Relaxed structures from a DFT study of an O vacancy near the interface of amorphous SiO2 on β-Ga2O3(-201)

They can include metastable forms and reference structures, such as a clean host or a free molecule. Learned potentials proposed many of the starting structures, and made any amorphous part.

A reaction's end (Ga60H2O155Si33, charge +2), relaxed in r2SCAN:
250
Lattice="10.5862 0 0 0.3246 10.5813 0 0 0 27.0751" pbc="T T T"
Ga 4.098 6.833 0.298
Ga 8 0.595 0.369
Ga 10.267 2.894 0.63
Ga 1.761 4.765 0.679
O 9.782 1.115 0.852
O 3.513 5.168 0.862
O 5.821 7.169 0.905
O 8.056 9.396 0.898
O 1.424 3.037 1.134
O 8.973 6.544 1.071
O 2.065 0.33 1.229
Ga 6.381 8.836 1.286
O 10.772 8.878 1.276
O 6.956 1.636 1.428
O 3.04 7.995 1.393
O 4.119 2.384 1.48
O 6.301 4.484 1.47
O 5.145 10.107 1.528
O 9.086 3.857 1.597
O 0.847 5.962 1.714
Ga 4.561 4.094 2.211
Ga 0.157 0.082 2.274
Ga 5.321 1.214 2.326
Ga 7.449 3.241 2.301
Ga 6.589 6.113 2.336
Ga 9.04 8.45 2.262
Ga 2.476 2.097 2.402
Ga 1.48 7.548 2.424
Ga 3.524 9.608 2.4
Ga 9.704 5.456 2.539
O 7.202 7.999 2.976
O 0.793 1.521 3.329
O 1.713 9.314 3.336
O 9.529 10.05 3.266
O 2.993 3.672 3.424
O 5.09 5.679 3.412
O 10.054 7.285 3.42
O 3.488 0.741 3.452
O 5.788 2.879 3.457
O 7.964 5.319 3.464
O 6.351 0.12 3.661
O 8.522 2.298 3.687
O 4.518 8.555 3.698
O 10.709 4.397 3.782
O 2.309 6.553 3.82
Ga 8.035 0.608 4.141
Ga 10.232 2.683 4.193
Ga 1.851 4.823 4.224
Ga 6.19 9.048 4.227
Ga 4.043 6.879 4.256
Ga 5.595 3.082 5.249
Ga 1.56 9.414 5.213
Ga 3.403 0.941 5.277
Ga 7.788 5.202 5.291
Ga 9.962 7.307 5.269
O 5.072 1.421 5.889
O 7.266 3.554 5.917
O 9.454 5.666 5.941
O 1.033 7.783 5.897
O 3.216 9.856 5.884
O 0.069 0.034 6.006
O 7.895 0.703 6.04
O 8.75 8.49 5.999
O 2.246 2.14 6.064
O 10.086 2.815 6.084
O 4.451 4.249 6.107
O 1.7 4.928 6.111
O 6.596 6.39 6.051
O 3.863 7.037 6.12
O 6.022 9.154 6.072
Ga 9.42 10.037 6.991
Ga 6.106 0.344 7.05
Ga 0.696 1.555 7.063
Ga 8.318 2.443 7.072
Ga 2.888 3.663 7.082
Ga 10.515 4.543 7.096
Ga 5.053 5.792 7.092
Ga 2.103 6.671 7.089
Ga 7.219 7.903 7.055
Ga 4.244 8.8 7.107
O 7.633 9.653 8.027
O 9.503 1.214 8.098
O 1.119 3.31 8.13
O 0.566 6.067 8.15
O 5.466 7.559 8.113
O 6.776 1.824 8.17
O 8.947 3.959 8.191
O 3.313 5.436 8.16
O 2.708 8.2 8.151
O 4.908 10.334 8.16
O 1.693 0.494 8.329
O 10.4 8.968 8.269
O 3.887 2.607 8.357
O 6.063 4.75 8.381
O 8.221 6.849 8.367
Ga 9.956 7.272 8.774
Ga 1.511 9.396 8.849
Ga 3.377 0.929 8.926
Ga 5.587 3.041 8.852
Ga 7.761 5.152 8.897
Ga 7.498 9.802 9.819
Ga 9.332 1.394 9.948
Ga 5.272 7.74 9.935
Ga 1.01 3.417 9.977
Ga 3.187 5.561 9.998
O 9.161 10.274 10.432
O 6.971 8.145 10.522
O 0.422 1.796 10.586
O 2.665 3.907 10.609
O 4.864 6.074 10.641
O 5.53 3.184 10.729
O 9.843 7.318 10.655
O 4.198 8.95 10.743
O 1.323 9.444 10.704
O 3.174 1.129 10.765
O 10.412 4.586 10.838
O 7.56 5.288 10.848
O 2.075 6.787 10.824
O 8.19 2.493 10.964
O 6.194 0.183 11.062
Ga 8.127 7.071 11.516
Ga 10.239 9.214 11.617
Ga 5.79 4.8 11.679
Ga 0.515 6.167 11.684
Ga 8.89 4.013 11.829
Ga 2.684 8.392 11.752
Ga 1.452 0.732 11.881
Ga 6.508 1.97 11.919
Ga 3.573 2.804 11.946
Ga 4.565 10.507 11.985
O 8.637 8.674 12.515
O 10.386 0.179 12.675
O 4.814 1.612 12.723
Ga 7.302 9.871 12.676
O 2.883 10.02 12.723
O 4.268 4.446 12.782
O 9.133 5.739 12.815
O 0.586 7.854 12.823
O 1.972 2.316 12.904
O 1.454 5.153 13.004
O 6.865 3.733 13.101
O 3.67 7.293 13.077
O 7.515 0.938 13.235
O 5.646 9.437 13.24
O 9.707 3.021 13.295
O 6.91 6.809 13.288
Ga 9.257 1.265 13.544
Ga 3.129 5.641 13.565
Ga 0.859 3.529 13.701
Ga 5.297 7.766 13.803
Si 8.274 6.277 14.121
Si 10.814 7.888 14.426
Si 6.823 3.833 14.773
O 9.295 7.345 14.811
H 7.917 9.077 14.916
O 0.579 9.368 14.946
O 7.776 5.118 15.119
O 1.247 6.861 15.108
H 7.318 9.475 15.105
O 5.356 4.048 15.431
O 0.664 4.139 15.412
O 9.245 0.637 15.483
O 7.459 2.513 15.461
O 5.024 7.234 15.481
O 3.031 5.291 15.577
Si 1.35 5.481 15.934
Si 0.419 10.488 16.09
O 1.136 1.136 16.246
O 3.086 2.92 16.349
Si 8.008 1.338 16.408
Si 4.054 4.2 16.37
Si 4.911 8.062 16.836
O 3.958 9.396 16.795
O 6.849 0.366 16.946
O 6.435 8.498 17.222
Si 2.071 2.05 17.265
O 0.875 5.82 17.406
O 0.328 9.655 17.443
O 8.891 1.793 17.655
O 4.379 4.649 17.885
O 4.228 7.2 18.03
O 3.085 1.127 18.087
Si 6.748 9.825 18.087
O 8.037 4.144 18.197
Si 3.798 10.167 18.236
O 1.231 2.927 18.333
O 9.097 6.429 18.728
Si 4.814 5.931 18.834
O 6.418 6.112 18.805
Si 10.716 6.263 18.782
O 5.325 10.152 18.841
Si 8.416 2.735 18.882
Si 0.927 9.255 18.916
O 2.514 9.543 19.025
Si 7.849 5.467 19.122
O 7.985 9.571 19.087
O 0.733 7.685 19.2
O 7.07 2.132 19.552
Si 0.589 3.45 19.751
O 0.505 5.067 19.786
O 9.681 2.83 19.867
O 10.537 10.116 19.88
O 4.245 5.892 20.337
Si 8.997 9.809 20.345
O 7.853 4.975 20.655
Si 6.92 1.541 21.076
O 1.394 3.037 21.057
O 8.1 0.459 21.189
O 5.47 0.862 21.27
O 9.103 8.536 21.332
O 3.294 10.272 21.72
Si 7.257 4.356 22.04
Si 4.349 5.596 21.956
O 7.28 2.741 22.081
Si 4.119 0.805 22.166
O 3.532 2.292 22.175
O 5.696 4.733 22.169
Si 2.321 3.326 22.351
O 2.994 4.795 22.352
O 0.884 8.766 22.552
Si 9.827 8.628 22.794
Si 2.154 9.767 22.83
O 4.483 6.891 22.922
O 8.24 4.906 23.185
O 1.171 0.573 23.305
O 9.278 9.98 23.515
O 9.317 7.318 23.595
O 4.551 0.502 23.691
O 1.449 3.086 23.719
O 3.06 9.19 24.033
Si 8.245 6.21 24.143
O 6.709 6.64 24.241
Si 0.901 1.713 24.394
Si 5.199 7.181 24.385
O 9.907 1.6 24.742
O 5.515 8.756 24.687
Si 4.399 9.894 24.657
Si 8.986 0.237 24.894
O 8.679 5.793 25.628
O 4.26 6.655 25.578
O 7.662 0.714 25.658
O 1.643 1.423 25.824
O 9.924 9.708 25.93
O 4.074 10.486 26.132
O 0.221 7.221 26.312
O 1.806 9.361 26.34
Si 2.247 0.167 26.666
O 10.701 4.632 26.714
Si 0.369 8.773 26.694
Si 9.77 6.037 26.765

A reaction's end (Ga60H2O155Si33, charge +2), relaxed in r2SCAN:
250
Lattice="10.5862 0 0 0.3246 10.5813 0 0 0 27.0751" pbc="T T T"
Ga 4.096 6.835 0.287
Ga 7.997 0.61 0.357
Ga 10.263 2.909 0.625
Ga 1.758 4.777 0.686
O 9.777 1.13 0.851
O 3.507 5.181 0.878
O 5.815 7.183 0.902
O 8.053 9.413 0.896
O 8.974 6.558 1.063
O 2.069 0.346 1.226
O 1.414 3.052 1.15
Ga 6.376 8.851 1.277
O 10.768 8.899 1.272
O 6.953 1.647 1.425
O 3.039 8.004 1.388
O 4.113 2.4 1.484
O 6.293 4.499 1.471
O 5.141 10.122 1.525
O 9.081 3.869 1.595
O 0.845 5.973 1.726
Ga 4.554 4.108 2.217
Ga 0.148 0.098 2.27
Ga 5.316 1.229 2.323
Ga 7.442 3.255 2.294
Ga 6.579 6.129 2.334
Ga 9.035 8.467 2.26
Ga 2.471 2.109 2.406
Ga 1.481 7.561 2.421
Ga 3.519 9.622 2.392
Ga 9.696 5.472 2.535
O 7.192 8.018 2.975
O 0.786 1.528 3.338
O 1.707 9.327 3.334
O 9.521 10.067 3.271
O 2.983 3.685 3.433
O 5.086 5.695 3.418
O 10.04 7.301 3.424
O 3.481 0.756 3.457
O 5.781 2.894 3.458
O 7.956 5.338 3.462
O 6.338 0.139 3.667
O 8.511 2.316 3.688
O 4.507 8.572 3.7
O 10.694 4.413 3.788
O 2.3 6.572 3.831
Ga 8.023 0.627 4.14
Ga 10.223 2.698 4.191
Ga 1.838 4.84 4.226
Ga 6.18 9.065 4.228
Ga 4.038 6.894 4.26
Ga 5.578 3.109 5.247
Ga 1.555 9.43 5.207
Ga 3.397 0.961 5.28
Ga 7.772 5.22 5.286
Ga 9.945 7.32 5.273
O 5.062 1.45 5.9
O 7.252 3.571 5.915
O 1.012 7.808 5.905
O 3.204 9.879 5.892
O 0.063 0.041 6.023
O 7.879 0.729 6.049
O 9.433 5.682 5.951
O 8.734 8.507 6.006
O 2.249 2.164 6.082
O 10.075 2.818 6.088
O 4.43 4.277 6.093
O 1.666 4.947 6.115
O 6.588 6.41 6.055
O 3.86 7.06 6.125
O 6.012 9.179 6.076
Ga 9.405 10.045 6.987
Ga 6.09 0.38 7.061
Ga 0.693 1.579 7.057
Ga 8.297 2.46 7.07
Ga 2.883 3.692 7.095
Ga 10.501 4.564 7.103
Ga 5.042 5.808 7.093
Ga 2.077 6.689 7.084
Ga 7.203 7.921 7.064
Ga 4.243 8.82 7.109
O 7.62 9.685 8.031
O 9.478 1.207 8.103
O 1.093 3.332 8.149
O 3.271 5.443 8.126
O 5.472 7.593 8.128
O 2.698 8.217 8.139
O 6.769 1.853 8.225
O 8.944 3.95 8.194
O 0.524 6.104 8.172
O 4.895 10.367 8.168
O 1.678 0.526 8.333
O 10.362 8.995 8.31
O 3.893 2.647 8.39
O 6.065 4.758 8.353
O 8.2 6.878 8.396
Ga 9.923 7.302 8.849
Ga 1.5 9.415 8.809
Ga 3.364 0.966 8.933
Ga 5.582 3.085 8.936
Ga 7.762 5.159 8.875
Ga 7.427 9.863 9.806
Ga 9.322 1.357 9.923
Ga 0.946 3.455 9.997
Ga 3.111 5.579 9.959
Ga 5.274 7.747 9.961
O 4.789 6.061 10.514
O 9.078 10.271 10.535
O 0.38 1.815 10.602
O 2.609 3.932 10.616
O 6.976 8.232 10.599
O 1.977 6.819 10.733
O 4.185 8.975 10.729
O 1.303 9.463 10.663
O 3.136 1.167 10.77
O 5.569 3.299 10.816
O 7.625 5.218 10.786
O 9.737 7.404 10.765
O 10.353 4.645 10.86
O 6.126 0.27 11.045
O 8.313 2.365 11.209
Ga 7.949 6.96 11.597
Ga 10.258 9.183 11.593
Ga 0.498 6.192 11.698
Ga 2.647 8.4 11.692
Ga 5.691 4.996 11.813
Ga 1.429 0.749 11.886
Ga 8.823 4.131 11.892
Ga 3.498 2.869 11.993
Ga 4.494 10.537 11.983
Ga 6.395 2.092 12.061
Ga 7.158 9.973 12.613
O 10.34 0.166 12.652
O 6.367 6.553 12.666
O 8.556 8.737 12.75
O 2.832 10.025 12.698
O 4.715 1.637 12.761
O 0.642 7.879 12.832
Ga 9.136 1.459 12.925
O 1.909 2.325 12.918
O 4.179 4.467 12.853
O 8.989 5.907 12.925
O 1.405 5.159 13.001
O 3.54 7.302 12.986
O 6.92 3.7 13.181
O 5.586 9.435 13.248
O 7.443 0.947 13.291
O 9.69 3.146 13.317
Ga 5.228 7.692 13.609
Ga 3.058 5.692 13.659
H 8.776 8.628 13.691
Ga 0.844 3.55 13.762
Si 8.514 6.328 14.478
Si 0.606 7.877 14.479
H 7.467 7.336 14.604
Si 6.989 3.749 14.861
O 0.916 9.363 14.948
O 1.684 6.815 15.043
O 9.772 7.248 15.001
O 7.991 4.997 15.213
O 4.981 7.217 15.318
O 7.611 2.403 15.486
O 5.52 3.964 15.523
O 0.746 4.2 15.459
O 9.272 0.326 15.597
O 3.174 5.152 15.676
Si 1.537 5.474 16.002
Si 0.499 10.408 16.119
O 1.161 1.105 16.305
Si 8.109 1.167 16.401
O 3.227 2.767 16.384
Si 4.193 4.051 16.434
Si 4.934 7.981 16.718
O 3.973 9.31 16.786
O 6.867 0.277 16.916
O 6.468 8.401 17.097
Si 2.156 1.954 17.3
O 0.968 5.959 17.39
O 0.508 9.488 17.432
O 8.93 1.679 17.679
O 4.294 7.056 17.896
O 4.483 4.505 17.958
Si 6.796 9.7 18.012
O 3.11 0.999 18.156
O 8.133 4.103 18.162
O 1.345 2.901 18.333
Si 3.853 10.04 18.253
O 9.156 6.394 18.698
Si 8.471 2.681 18.85
Si 4.888 5.864 18.806
O 6.49 6.067 18.789
Si 10.773 6.247 18.797
O 5.392 9.995 18.819
Si 1.01 9.173 18.949
O 8.043 9.45 19.012
Si 7.922 5.416 19.097
O 2.608 9.398 19.089
O 0.765 7.632 19.338
O 7.092 2.158 19.527
Si 0.647 3.393 19.733
O 0.561 5.008 19.735
O 9.742 2.773 19.837
O 10.578 10.083 19.834
O 4.302 5.915 20.307
Si 9.03 9.764 20.275
O 7.928 4.928 20.632
Si 6.938 1.528 21.028
O 8.098 0.419 21.092
O 1.441 3.001 21.055
O 5.474 0.874 21.227
O 9.129 8.526 21.31
O 3.302 10.284 21.722
Si 4.392 5.59 21.922
Si 7.301 4.327 22.011
O 7.316 2.707 22.062
O 5.741 4.724 22.122
Si 4.15 0.794 22.161
O 3.566 2.28 22.243
Si 2.354 3.32 22.35
O 3.034 4.785 22.31
O 0.89 8.783 22.557
Si 9.831 8.64 22.777
Si 2.167 9.775 22.831
O 4.509 6.87 22.915
O 8.26 4.899 23.169
O 1.196 0.579 23.327
O 9.274 9.996 23.494
O 9.313 7.333 23.585
O 4.625 0.438 23.663
O 1.46 3.105 23.713
O 3.077 9.181 24.025
Si 8.255 6.206 24.124
O 6.717 6.619 24.243
Si 0.909 1.735 24.392
Si 5.204 7.15 24.389
O 9.912 1.614 24.728
O 5.507 8.718 24.746
Si 4.416 9.878 24.654
Si 8.989 0.251 24.875
O 7.667 0.729 25.647
O 8.698 5.796 25.611
O 4.257 6.605 25.573
O 1.634 1.456 25.836
O 9.924 9.72 25.916
O 4.072 10.515 26.109
O 0.23 7.237 26.316
O 1.806 9.385 26.336
Si 2.249 0.192 26.658
O 10.706 4.647 26.718
Si 0.37 8.793 26.687
Si 9.774 6.053 26.757

A reaction's end (Ga60H2O155Si33, charge +2), relaxed in r2SCAN:
250
Lattice="10.5862 0 0 0.3246 10.5813 0 0 0 27.0751" pbc="T T T"
Ga 4.099 6.836 0.298
Ga 8.003 0.595 0.37
Ga 10.269 2.893 0.63
Ga 1.764 4.765 0.678
O 9.786 1.113 0.851
O 3.516 5.168 0.857
O 5.824 7.169 0.905
O 8.059 9.396 0.898
O 1.427 3.035 1.131
O 8.974 6.54 1.069
O 2.069 0.327 1.228
Ga 6.383 8.836 1.288
O 10.773 8.877 1.276
O 6.958 1.635 1.429
O 3.043 7.994 1.396
O 4.122 2.384 1.479
O 6.303 4.482 1.469
O 5.147 10.107 1.53
O 9.088 3.854 1.597
O 0.85 5.96 1.714
Ga 4.562 4.094 2.21
Ga 0.159 0.081 2.274
Ga 5.323 1.214 2.328
Ga 7.451 3.24 2.302
Ga 6.591 6.112 2.335
Ga 9.042 8.45 2.263
Ga 2.478 2.097 2.401
Ga 1.481 7.546 2.425
Ga 3.526 9.607 2.403
Ga 9.706 5.455 2.538
O 7.204 7.998 2.977
O 0.796 1.52 3.328
O 1.714 9.313 3.337
O 9.531 10.049 3.266
O 2.994 3.673 3.421
O 5.091 5.679 3.411
O 10.055 7.284 3.42
O 3.489 0.741 3.453
O 5.79 2.878 3.458
O 7.965 5.317 3.464
O 6.353 0.119 3.662
O 8.524 2.297 3.688
O 4.52 8.554 3.7
O 10.711 4.396 3.782
O 2.31 6.553 3.821
Ga 8.038 0.607 4.143
Ga 10.234 2.683 4.193
Ga 1.853 4.822 4.225
Ga 6.193 9.047 4.229
Ga 4.045 6.878 4.256
Ga 5.596 3.08 5.25
Ga 1.561 9.412 5.214
Ga 3.404 0.939 5.279
Ga 7.789 5.201 5.291
Ga 9.963 7.306 5.27
O 5.074 1.419 5.89
O 7.267 3.553 5.918
O 9.455 5.664 5.941
O 1.033 7.782 5.898
O 3.217 9.854 5.885
O 0.07 0.033 6.007
O 7.896 0.702 6.042
O 8.751 8.489 5.999
O 2.247 2.139 6.065
O 10.087 2.813 6.085
O 4.452 4.248 6.107
O 1.701 4.926 6.112
O 6.597 6.388 6.052
O 3.864 7.035 6.122
O 6.024 9.152 6.073
Ga 9.421 10.036 6.993
Ga 6.107 0.342 7.052
Ga 0.697 1.553 7.064
Ga 8.319 2.442 7.073
Ga 2.889 3.662 7.083
Ga 10.516 4.541 7.097
Ga 5.054 5.79 7.093
Ga 2.104 6.669 7.09
Ga 7.22 7.902 7.056
Ga 4.245 8.799 7.109
O 7.635 9.651 8.029
O 9.504 1.213 8.099
O 1.119 3.308 8.132
O 5.467 7.557 8.114
O 6.776 1.822 8.171
O 8.948 3.958 8.193
O 3.313 5.434 8.161
O 0.567 6.066 8.151
O 2.708 8.199 8.153
O 4.908 10.333 8.162
O 1.693 0.493 8.331
O 10.401 8.967 8.271
O 3.888 2.605 8.358
O 6.064 4.748 8.382
O 8.221 6.847 8.368
Ga 9.957 7.271 8.775
Ga 1.511 9.394 8.85
Ga 3.378 0.927 8.927
Ga 5.588 3.039 8.853
Ga 7.762 5.15 8.898
Ga 7.498 9.8 9.82
Ga 9.332 1.392 9.949
Ga 5.272 7.738 9.936
Ga 1.01 3.415 9.978
Ga 3.187 5.558 9.999
O 9.161 10.272 10.433
O 6.972 8.143 10.524
O 0.422 1.794 10.588
O 2.664 3.905 10.611
O 4.863 6.072 10.642
O 5.53 3.181 10.73
O 9.843 7.316 10.657
O 4.199 8.948 10.745
O 1.324 9.442 10.705
O 3.174 1.128 10.767
O 10.411 4.584 10.839
O 7.561 5.286 10.849
O 2.075 6.785 10.825
O 8.19 2.49 10.967
O 6.194 0.181 11.064
Ga 8.127 7.07 11.518
Ga 10.239 9.212 11.618
Ga 5.79 4.798 11.679
Ga 0.514 6.166 11.686
Ga 8.889 4.012 11.831
Ga 2.684 8.391 11.753
Ga 1.452 0.731 11.883
Ga 6.508 1.967 11.92
Ga 3.573 2.802 11.948
Ga 4.565 10.505 11.987
O 8.637 8.672 12.516
O 10.386 0.177 12.677
O 4.814 1.61 12.724
Ga 7.302 9.868 12.678
O 2.883 10.018 12.725
O 4.268 4.444 12.783
O 9.133 5.737 12.817
O 0.586 7.853 12.825
O 1.972 2.313 12.907
O 1.453 5.151 13.006
O 6.864 3.732 13.102
O 3.67 7.291 13.078
O 7.515 0.935 13.237
O 5.646 9.436 13.243
O 9.706 3.02 13.297
O 6.91 6.809 13.29
Ga 9.256 1.263 13.544
Ga 3.128 5.639 13.565
Ga 0.858 3.527 13.703
Ga 5.297 7.764 13.804
Si 8.274 6.277 14.123
Si 10.814 7.887 14.427
Si 6.821 3.833 14.774
O 9.295 7.345 14.813
H 7.918 9.07 14.921
O 0.58 9.368 14.947
O 7.774 5.118 15.121
O 1.246 6.859 15.108
H 7.316 9.466 15.106
O 5.354 4.046 15.432
O 0.662 4.138 15.414
O 9.242 0.634 15.484
O 7.458 2.513 15.46
O 5.02 7.234 15.482
O 3.029 5.288 15.577
Si 1.349 5.479 15.935
Si 0.417 10.486 16.091
O 1.131 1.136 16.252
Si 8.004 1.336 16.407
O 3.083 2.918 16.352
Si 4.053 4.198 16.371
Si 4.905 8.064 16.835
O 3.952 9.398 16.795
O 6.843 0.366 16.945
O 6.428 8.5 17.222
Si 2.067 2.051 17.269
O 0.876 5.82 17.407
O 0.323 9.65 17.442
O 8.886 1.79 17.655
O 4.377 4.649 17.885
O 4.222 7.201 18.029
O 3.078 1.127 18.093
Si 6.743 9.826 18.087
O 8.031 4.143 18.191
Si 3.793 10.167 18.237
O 1.231 2.932 18.337
O 9.092 6.428 18.717
Si 4.81 5.932 18.832
O 6.414 6.114 18.802
Si 10.711 6.263 18.78
O 5.32 10.153 18.841
Si 8.41 2.734 18.88
Si 0.923 9.253 18.915
O 2.51 9.54 19.025
Si 7.846 5.467 19.115
O 7.981 9.573 19.087
O 0.727 7.685 19.203
O 7.063 2.135 19.552
Si 0.581 3.452 19.753
O 0.494 5.069 19.787
O 9.675 2.829 19.864
O 10.534 10.118 19.878
O 4.241 5.896 20.334
Si 8.995 9.812 20.343
O 7.853 4.974 20.648
Si 6.918 1.543 21.076
O 1.378 3.044 21.065
O 8.101 0.464 21.186
O 5.472 0.857 21.274
O 9.099 8.54 21.331
O 3.294 10.271 21.716
Si 7.257 4.359 22.035
Si 4.347 5.598 21.953
O 7.278 2.744 22.08
Si 4.115 0.808 22.161
O 3.53 2.296 22.151
O 5.695 4.736 22.162
Si 2.321 3.328 22.348
O 2.993 4.796 22.35
O 0.882 8.767 22.548
Si 9.826 8.633 22.792
Si 2.153 9.768 22.826
O 4.483 6.892 22.918
O 8.24 4.913 23.177
O 1.171 0.575 23.298
O 9.281 9.987 23.512
O 9.313 7.326 23.596
O 4.533 0.519 23.694
O 1.461 3.084 23.724
O 3.057 9.192 24.031
Si 8.244 6.212 24.141
O 6.707 6.637 24.246
Si 0.909 1.711 24.394
Si 5.2 7.188 24.379
O 9.916 1.602 24.747
O 5.521 8.765 24.66
Si 4.397 9.897 24.651
Si 8.992 0.24 24.894
O 8.683 5.79 25.623
O 4.258 6.675 25.576
O 7.668 0.716 25.659
O 1.654 1.414 25.82
O 9.928 9.706 25.927
O 4.08 10.472 26.135
O 0.222 7.219 26.312
O 1.809 9.355 26.342
Si 2.253 0.159 26.667
O 10.702 4.63 26.713
Si 0.371 8.77 26.693
Si 9.77 6.035 26.763
